Calculated properties

hydroxylated monoclinic ZrO2(-111), with 4.5 bridging OH per nm², surface Zr atom (bonded to 6 O, and to O of the adsorbate; 1.8 Å below the adsorbate-free surface's top heavy atom) beside reacted acetylacetone (enol) (split into C5H7O2 (on Zr) and H (on O)), coverage 0.75 per nm² | PBEsol ΔSCF on r2SCAN+rVV10 geometries (remark: its lab check passed, but had no case like this; its calibration, in a metal, may not carry over; other products may be lower; less sure for a transition metal in a compound) | binding energy Eb of the zirconium 3d5/2 level with respect to the vacuum level of the surface without adsorbates (calibrated to one measured line) 185.90 eV